Simulation summary

AlIn2N6Sc3 in No. 156, neutral In vacancy (site 2 of 2), 36-atom supercell, referenced to the pure elements; PET-OMat-S (machine-learned potential); formation enthalpy: 6.1 eV
(100) Ni3Pd surface in No. 59, slab thickness = 4.1 Å; PET-OMat-S (machine-learned potential); E_surf: 1.7 J/m^2
B2 IrLu, neutral Lu vacancy, in the iridium-rich limit, using a cell of 32 atoms; DFT-PBEsol; formation enthalpy: 2.7 eV
SSeZr, two-dimensional structure; PET-OMat-S (machine-learned potential) (remark: doubtful: the cell and its end members may not have kept one structure); E_mix (reference: ZrS2 and ZrSe2 sheets of the same type): 1.176 meV per atom
(100) CdS2SeZn2 surface in No. 119, slab thickness = 5.9 Å; DFT (LDA); E_vac − E_CBM: 4.1 eV
MoSSe in No. 186; PBE+D3(BJ); hole eff. mass (directional harmonic avg.): 0.792 m0
N4Nb2SSeY2 in No. 187, C-for-N substitution (3-fold site), 25% C doping; DFT-PBE; calculated E_LUMO − E_HOMO: 0.000 eV
C2Nb2TaW in No. 156, neutral Ta vacancy, 24-atom supercell; DFT-PBE; density of states within about 0.4 eV of the Fermi energy: 0.444 states/eV per atom
BiIn2SbTe6 in Cm; PET-OMat-S+D3(BJ) (machine-learned potential) (remark: without LO-TO splitting); ω_max(Γ): 153 cm⁻¹
MoS2Se2V in No. 187; PBE+D3(BJ); density of states within about 0.4 eV of the Fermi energy: 0.392 states/eV per atom; spin polarization near the Fermi level: -26.72 %; highest spin magnetic moment among all atomic sites: 0.635 μ_B
CoNiSi2, (110)-oriented film, ~9 Å thick ({110} of the parent tetragonal lattice); DFT-PBEsol; calculated electronic band gap: 0.0 eV
ordered W0.5Mo0.5, (001)-oriented film, ~9 Å slab cut parallel to the {110} planes of the cubic parent structure; DFT (LDA); work function Φ: 5.2 eV
GaLiSe2 in No. 160, neutral Se vacancy (next to 1 Ga and 3 Li), 28-atom supercell, referenced to the pure elements; AM05 (remark: doubtful: it includes the strain energy of another functional's geometry); formation enthalpy: 1.1 eV
C3GeSi4 in No. 215, neutral Ge interstitial, 32-atom supercell; DFT-PBEsol; maximum displacement of a host atom from its unrelaxed position: 1.732 Å
Ga5Pd in No. 140, Ni-for-Pd substitution, 1 out of 4; SevenNet-l3i5 (machine-learned potential); substitutional energy: 0.5 eV
Al2As5GaIn2 in No. 160; DFT-PBEsol; ΔH_f: -0.3 eV atom⁻¹